Compound	Symmetry	System	Functional	Result
tetragonal Sr$_4$ZnAu	P4/mmm	-	r2SCAN meta-GGA	lowest optical phonon at the zone centre (negative if imaginary) 19.10 cm⁻¹
hexagonal PtPd	P-6m2	-	r2SCAN meta-GGA	elastic constant C13 153.0 GPa; elastic constant C33 319.3 GPa; elastic constant C44 23.98 GPa; Poisson's ratio (Hill average) 0.405; longitudinal speed of sound in a polycrystal 4.178 km/s; transverse speed of sound in a polycrystal 1.667 km/s
trigonal KFeO$_6$Cl	P312	-	PBEsol+U+SOC	magnetic moment 0.2 μB per atom
tetragonal BSi$_2$P	I-42d	-	MACE-MPA-0 (machine-learned potential)	shear modulus (Hill average) 58.59 GPa; Young's modulus (Hill average) 150.2 GPa; elastic constant C11 167.2 GPa; elastic constant C12 86.32 GPa; elastic constant C13 87.18 GPa; elastic constant C33 179.0 GPa
rhombohedral TiNbC$_2$	R3m	-	TM	density of states within about 0.2 eV of the Fermi level 0.480 states/eV per atom; mean Fermi velocity 3.200 10⁵ m/s
HfAuAl	F-43m	+0.5% biaxial strain in the (001) plane	r2SCAN meta-GGA	volume 20 Å³ per atom
ZnCd3SSe2Te	P1	-	PET-OMat-S (machine-learned potential)	transverse speed of sound in a polycrystal 1.837 km/s; elastic Debye temperature 200.3 K
monoclinic In$_3$AlS$_6$	Cm	-	mTASK	calculated band gap 1.7 eV